Computed values

Calculations on tetragonal LiMgLaPd$_2$ (I$\bar{4}$m2, No. 119) (ε = +1.6% along [100], all other strain components zero) with PBEsol yield a lowest ω$_{opt}$(Γ) (< 0 if imaginary) of 78.42 cm-1.